According to BSE on r²SCAN, CO<sub>2</sub> phase I has a linear dichroism of the O K edge of 0.00 Mb and a depth of the O K edge's first peak under the conduction band by the Bethe-Salpeter equation of 6.1 eV.